Calculated properties

At the DFT (r2SCAN) level, Al2CeN3 in Cmc21, #36 shows a density of 5.02 g/cm³, an energy above competing phases of 102 meV/atom and a cohesive energy of 5.81 eV/atom.